Calculations on Lu(0001)/tetragonal ZrO$_2$(101) with r2SCAN+rVV10 with HSE06 band edges (remark: this method failed a lab check: a barrier's change between two metals on one substrate) yield an electron barrier height of 0.99 eV and a hole barrier height of 4.70 eV. Calculations on ZnS0.4375Se0.5625/AlAs0.4375P0.3125Sb0.25 on Ge(110) with HSE06 + spin-orbit coupling yield a ΔE$_v$ (first layer relative to the second layer) of -1.125 eV, a computed bandgap of the first layer of 2.430 eV and a computed bandgap of the second layer of 1.378 eV. With r2SCAN+rVV10, we obtain for the tetragonal ZrO$_2$(001)/RbI(100) interface an interface separation energy of 0.36 J/m², a shortest distance across the interface of 2.99 Å and an interfacial dipole of 1.34 eV. Calculations on a GaAs(111)B/trigonal La$_2$O$_3$(0001) junction with r2SCAN+rVV10 with HSE06 band edges yield a ΔE$_v$ (film relative to the substrate) of 2.57 eV and a ΔE$_c$ (film relative to the substrate) of -1.39 eV. Calculations on amorphous InLaO3 on GaN with dielectric-dependent PBE0 (remark: a learned potential made the glass) yield a computed band-gap energy of the gate insulator of 3.832 eV. With r2SCAN with HSE06 band edges, we obtain for a V$_2$H contact to AlGaAs$_2$(110) (remark: this method failed its lab check) an electron barrier height of 0.67 eV and a hole barrier height of 1.07 eV. Calculations on single-layer ZrS$_3$/RhTe$_2$ with r2SCAN+rVV10 yield an unrelaxed separation energy per unit area of 0.283 J/m², an out-of-plane spacing between the 2D layer and the electrode of 3.439 Å, a contact work function of 5.193 eV and a sheet-induced vacuum level shift of -0.035 eV. Calculations on single-layer InSe/TiN(110) with r2SCAN+rVV10 with HSE06 band edges (remark: the sheet didn't stay whole; this method failed a lab check: a barrier's change between two contacts, against spectra) yield an electron barrier height of 0.629 eV and a hole barrier height of 1.783 eV. Calculations on F-43m ZnTe(110) on Pna21 BiInO3(010) with r2SCAN+rVV10 with HSE06 band edges yield a ΔE$_v$ (film relative to the substrate) of 1.64 eV. With r2SCAN+rVV10, we obtain for Ia-3 In2O3(100) on Fm-3m Rb2PtCl6(100) an interface separation energy of 0.66 J/m², a shortest distance across the interface of 2.57 Å and an interfacial dipole of 2.01 eV. Calculations on a crystalline Mo$_3$TaC$_4$ gate on a-HfSiO$_4$, with 4.5 interfacial O atoms per nm² with r2SCAN with HSE06 band edges (remark: a learned potential made the glass; doubtful) yield a hole barrier height of 3.926 eV. With r2SCAN+rVV10, we obtain for single-layer GeSe/W(110) (remark: the sheet didn't stay whole) an unrelaxed separation energy per unit area of 3.865 J/m², an out-of-plane spacing between the 2D layer and the electrode of 2.165 Å, a contact work function of 5.002 eV and a sheet-induced vacuum level shift of -0.405 eV. With r2SCAN with hybrid band edges, we obtain for the GaN–a-Ba$_2$Nb$_2$O$_7$ interface (remark: a learned potential made the glass) a valence band offset (barrier for holes) of 1.182 eV. Calculations on amorphous Si0.6Hf0.4O1.71N0.19 on Si3Ge with dielectric-dependent PBE0 (remark: a learned potential made the glass; this method failed its lab check) yield a computed band-gap energy of the gate insulator of 7.166 eV. With r2SCAN with HSE06 band edges, we obtain for a Ca$_5$Si$_3$ contact to Si(111), with Ag segregated at the interface (remark: this method failed its lab check) an electron barrier height of 0.64 eV and a hole barrier height of 0.48 eV. Calculations on the TiN(001)/Mo-ended SrMoO$_3$(001) (cubic perovskite type) interface with r2SCAN+rVV10 (remark: this method failed its lab check) yield a work of interfacial separation per unit area of 2.14 J/m² and a W$_{ad}$ (capped at 2γ_metal) of 2.14 J/m². With r2SCAN+rVV10, we obtain for the TiH$_2$(101)/Pb(111) interface an interface separation energy of 0.97 J/m², a shortest distance across the interface of 2.39 Å and a contact potential of 0.65 eV. With r2SCAN+rVV10 with HSE06 band edges, we obtain for YGe(010)/BaZrO$_3$(110) (remark: this method failed a lab check: a barrier's change between two metals on one substrate) an electron barrier height of 0.62 eV and a hole barrier height of 4.06 eV. Calculations on the YGe$_3$(010)/GaSb(100) interface with r2SCAN+rVV10 yield a shortest distance across the interface of 2.71 Å. With r2SCAN with HSE06 band edges, we obtain for a largely disordered IrZr gate on a-ZrO$_2$, with 4.5 interfacial O atoms per nm² (remark: a learned potential made the glass; doubtful) a hole barrier height of 3.985 eV. With r2SCAN+rVV10, we obtain for the AlInAs$_2$(001) [zincblende (100)]/K$_2$UO$_4$(001) interface an interface separation energy of 0.60 J/m², a shortest distance across the interface of 2.22 Å and an interfacial dipole of 2.54 eV. Calculations on the Ru(0001)/ZrSiO$_4$(100) (zircon type) interface with r2SCAN+rVV10 yield a vertical distance across the interface of 2.03 Å. With r2SCAN+rVV10 with HSE06 band edges, we obtain for a bilayer with GeI$_2$ on top of MoS$_2$ (remark: this method failed a lab check: barrier for holes) a ΔE$_v$ (bottom layer relative to the top layer) of 0.032 eV. With DFT (r2SCAN), we obtain for a crystalline Ta$_3$NbC$_4$ gate on a-HfO$_2$, with 7 interfacial O atoms per nm² (remark: a learned potential made the glass) a work function of the separated electrode of 5.440 eV. With r2SCAN+rVV10, we obtain for the PrPt$_2$(100)/Ni$_3$Sn$_4$(001) interface an interface separation energy of 2.67 J/m², a shortest distance across the interface of 2.58 Å and a contact potential of -0.17 eV. With r2SCAN+rVV10 with HSE06 band edges, we obtain for a BeTe(110)/AlGaAs$_2$(112) [zincblende (110)] junction, lattice match 2 (remark: not checked against measurements) a ΔE$_v$ (film relative to the substrate) of -0.07 eV and a ΔE$_c$ (film relative to the substrate) of 0.56 eV. With r2SCAN+rVV10 with HSE06 band edges, we obtain for a trigonal GeO$_2$(10$\bar{1}$0)/CaCO$_3$(10$\bar{1}$1) junction a ΔE$_v$ (film relative to the substrate) of -1.62 eV and a ΔE$_c$ (film relative to the substrate) of -3.32 eV. Calculations on the NiAl(110)/VB(101) (CrB type) interface with r2SCAN+rVV10 yield a work of interfacial separation per unit area of 3.45 J/m², a W$_{ad}$ (capped at 2γ_metal) of 3.45 J/m², a Young–Dupré contact angle of 43 degrees and a vertical distance across the interface of 1.69 Å. With r2SCAN+rVV10, we obtain for I41/amd YVO4(100) on Fm-3m PbS(111) an interface separation energy of 0.25 J/m², a shortest distance across the interface of 2.80 Å and an interfacial dipole of 0.41 eV. Calculations on P21/m NbSe3(001) on P4/mbm Hf3Si2(110) with r2SCAN+rVV10 yield an interface separation energy of 3.68 J/m², a shortest distance across the interface of 2.59 Å and a contact potential of 0.36 eV. With DFT (r2SCAN), we obtain for a NbGe$_2$ contact to AlGaSb$_2$(001) an interfacial energy γ of 1.26 J/m². Calculations on a SrCaSi(001)/FeP$_2$(010) junction with r2SCAN+rVV10 with HSE06 band edges yield a ΔE$_v$ (film relative to the substrate) of 0.68 eV and a ΔE$_c$ (film relative to the substrate) of -0.09 eV.